At the r²SCAN+rVV10 level, 3-hexyne adsorbed on bare Cu(111) (coverage 0.67 per nm², intact) (remark: this method missed its lab check) shows an adsorption energy (negative if bound) of -1.97 eV.